First-principles data

fluorite-structured NiSi$_{2}$(111)-Si surface with 1 Ru adatom/cell, as-cut spacing of 0.78 Å from the top layer to the (Ni) layer below, A = 151 Å² per surface cell / r²SCAN / mean Ni-Ru bond length between added atoms and the substrate 2.68 Å / mean Si-Ru bond length between added atoms and the substrate 2.30 Å
gas-phase reaction HfCl4 + HOSiH2OSiH2OH → Hf(OSiH2OSiH2OH)Cl3 + HCl, second reactant: a molecular model of a pair of neighbouring silanols; surface modeled: silica / ωB97X-D3(BJ) / H-O Mayer bond order (longer reacting bond in the second reactant) 0.93
bare TiN(100), RuO4 adsorbed on a full inhibitor layer of butylamine (bound by BuNH2 → C4H10N* + ½ H2; 5.6 per nm²), less one molecule per cell,, 1.78 nm² cell / transition-state theory on optB88-vdW//r2SCAN+rVV10 (remark: not checked against measurements; the adsorbed precursor has a lower state, perhaps behind a barrier; with estimated vibrations) / Arrhenius activation energy of molecular desorption (250 °C) 2.98 eV / log10 of the rate constant of molecular desorption in s⁻¹ (150 °C) -17.8 / log10 of the rate constant of molecular desorption in s⁻¹ (250 °C) -10.9 / log10 of the rate constant of molecular desorption in s⁻¹ (350 °C) -6.3
amorphous In-Ga-Zn oxide (In:Ga:Zn = 2:1:1), O atom (bonded to 2 In and 2 Zn; 3.64 Å from the defect) at an O vacancy holding one H (charge +1; as H on metal; the missing O was bonded to 4 In; nearest metals In at 2.0 Å, In at 2.3 Å, In at 2.5 Å, In at 2.7 Å and In at 3.6 Å) / HSE06 on r2SCAN geometries (remark: such values missed their lab check; a learned potential made the glass) / quadrupole coupling C_Q of ¹⁷O -3.19 MHz
Bi-doped 3C-SiC (F-43m) with 6.25% of the Si sites substituted (3.0×10²¹ cm⁻³), periodic neutral impurities, r2SCAN lattice of the undoped host, spin-orbit coupling neglected / r²SCAN (remark: not checked against measurements) / Fermi level above the conduction band edge 0.898 eV
reaction H2* → 2 H* on Al/Ni-terminated NiAl(110) precovered with 12.8 Al per nm², 0.94 nm² surface supercell / RPBE//rev-vdW-DF2 (remark: not checked against measurements) / reaction energy (each species adsorbed separately) 0.00 eV
gas-phase ion-pair formation e⁻ + InMe2(AsH3) → InMe(AsH3)⁺ + CH3⁻ + e⁻ / r2SCAN-D4//ωB97X-D3(BJ) (remark: not checked against measurements) / thermochemical threshold energy at 0 K 8.01 eV
fragmentation of surface-bound CH$_{3}$C into surface-bound CH$_{3}$ and a carbon adatom on the silicon-terminated (011) face of MnP-type RhSi (axes chosen so that b < a < c) / r2SCAN+rVV10//rev-vdW-DF2 (remark: not checked against measurements) / reaction energy (each species adsorbed separately) 0.05 eV
cubic boron phosphide, interstitial chromium atom, with 1 × 10²⁰ cm⁻³ of charge-neutral defects / PBEsol (partly with r2SCAN force constants) + T-matrix and Boltzmann transport (remark: the same calculation in r2SCAN missed its lab check; from a small supercell, whose images affect the defect strongly) / lattice thermal conductivity at 200 K 296 W/(m K) / lattice thermal conductivity at 400 K 138 W/(m K) / lattice thermal conductivity at 600 K 99.1 W/(m K)
a-InZnO (In:Zn = 1:1), H atom (neighbours In at 1.70 Å (which has 4 O), In at 2.28 Å (3 O); nearest O at 2.50 and 2.61 Å) at an O vacancy holding one H (charge -1; as H on metal; the missing O was bonded to 4 In; nearest metals In at 1.9 Å, In at 2.1 Å, In at 2.3 Å, In at 2.6 Å and Zn at 3.1 Å) / r²SCAN (remark: such values missed their lab check, which had only other elements; a learned potential made the glass; it may ionize in a larger cell; metals trap two of the electrons, and in HSE06 such forms are almost never as stable as charge +1) / quadrupole coupling C_Q of ²H 0.069 MHz / field-gradient asymmetry η 0.09
a-InGaO (In:Ga = 1:5), O atom (bonded to 3 Ga; 2.56 Å from the defect) at an O vacancy (charge 0; the missing O was bonded to 3 Ga; nearest metals Ga at 1.4 Å, Ga at 1.5 Å, Ga at 2.3 Å, Ga at 2.7 Å and Ga at 3.4 Å) / LAK on r2SCAN geometries (remark: such values missed their lab check; a learned potential made the glass; includes a lasting rearrangement of the glass) / quadrupole coupling C_Q of ¹⁷O 4.83 MHz
gaseous ZnEt(OiPr), name: ethyl(isopropoxo)zinc / B2GP-PLYP-D3(BJ)//ωB97X-D3(BJ) (remark: not checked against measurements) / vertical ionization energy 9.23 eV / adiabatic ionization energy 8.82 eV
otherwise hydrogen-terminated Si(001) 2x1 surface with rebonded SB-type steps, reaction Ge2H6(g) → Ge2H5* + H* (dissociative adsorption) at two neighbouring rebonded atoms at a step's foot (bare Si and bare Si), surface cell area 4.73 nm² / r2SCAN+rVV10 / zero-point correction to the adsorption energy before reaction -0.01 eV / zero-point correction to the reaction energy (from the separated reactants to the product) 0.04 eV
interstitial H in a stack of amorphous HfO2 between W(110) electrodes with 6.2 more O per nm², 1.2 Å from the electrode's outer plane at interface 1, 8.8×10¹³ per cm² / HSE06 (remark: one site in one model; not checked against measurements) / formation energy at the electrode's Fermi level (against H2 molecules) -0.51 eV
amorphous form of InGaZnO$_{4}$, O atom (bonded to 1 In, 1 Ga and 2 Zn; 3.32 Å from the defect) at an O vacancy holding one H (charge +1; as H on metal; the missing O was bonded to 1 In and 3 Zn; nearest metals Zn at 1.9 Å, Zn at 2.0 Å, In at 2.0 Å, Zn at 2.8 Å and Zn at 3.3 Å) / LAK on r2SCAN geometries (remark: such values missed their lab check; a learned potential made the glass; includes a lasting rearrangement of the glass) / quadrupole coupling C_Q of ¹⁷O -2.28 MHz
HfO$_{2}$/SiO$_{2}$ on strained Si$_{0.75}$Ge$_{0.25}$(001) with the in-plane lattice constant of Si, Si atom (bonded to 4 O at 1.60 to 1.65 Å; 2.5 Å into the amorphous SiO2 from the Si0.75Ge0.25/SiO2 interface at the channel's lower face) in a stack / PBEsol ΔSCF on HSE06 geometries (remark: atoms' shifts narrowly missed their lab check; one small model of the interface; the alloy is an ordered stand-in; the frozen core made Si's shifts 12% too large in test molecules; includes this model's interface dipole) / core-level Si 2p binding-energy shift (relative to the mean line inside the Si0.75Ge0.25) 2.91 eV / initial-state part of the Si 2p shift (relative to the mean line inside the Si0.75Ge0.25) 1.00 eV / final-state (screening) part of the Si 2p shift (relative to the mean line inside the Si0.75Ge0.25) 1.91 eV